Ta2Nb2CN in P3m1, (11-20) surface, 9.3 Å film; BEEF-vdW; work function: 3.81 eV
(001)-oriented CoCu8 surface in I4/mmm, tetragonal, 7.1 Å thick film; hybrid DFT (HSE06); work function: 4.34 eV
(11-20)-oriented Rh2Zn4GeSi surface in P-6m2, hexagonal, 8.1 Å thick film; r²SCAN+SOC; work function: 4.75 eV
(001)-oriented Ta2WC3 surface in I4/mmm, tetragonal, 6.6 Å thick film; hybrid DFT (HSE06) (remark: doubtful); work function: 3.52 eV
(010)-oriented Sc5As4Se surface in Immm, orthorhombic, 5.4 Å thick film; DFT (r2SCAN); work function: 3.61 eV
(001)-oriented CoAl12 surface in Im-3, cubic, 3.7 Å thick film; DFT (LDA); work function: 4.18 eV
(11-20)-oriented FeCo3Ni3 surface in R3m, rhombohedral, 4.9 Å thick film; DFT (PBEsol); work function: 4.48 eV
BaAuZnIn in R3m, (11-20) surface, 11.4 Å film; r²SCAN+SOC; work function: 3.09 eV
(001)-oriented RhIn4 surface in P4/mmm, tetragonal, 6.0 Å thick film; TASK; work function: 3.93 eV
(11-20)-oriented ScTe surface in P63/mmc, hexagonal, 6.1 Å thick film; DFT (r2SCAN); work function: 3.32 eV
(11-20)-oriented TiVInC surface in P63mc, hexagonal, 7.6 Å thick film; hybrid DFT (HSE06); work function: 3.53 eV
(100)-oriented IrCoNi2Al4 surface in I4mm, tetragonal, 10.0 Å thick film; vdW-DF-cx; work function: 4.77 eV
MgCoAs in Pnma, (010) surface, 5.9 Å film; DFT (LDA); work function: 4.41 eV
(10-10)-oriented La2Fe3 surface in P-3m1, trigonal, 7.0 Å thick film; DFT (r2SCAN) (remark: doubtful); work function: 3.09 eV
(101)-oriented Nb4WGe3 surface in I4/mcm, tetragonal, 11.4 Å thick film; DFT (r2SCAN); work function: 4.09 eV
(001)-oriented TiPd4 surface in I4/m, tetragonal, 5.8 Å thick film; r²SCAN+SOC; work function: 4.42 eV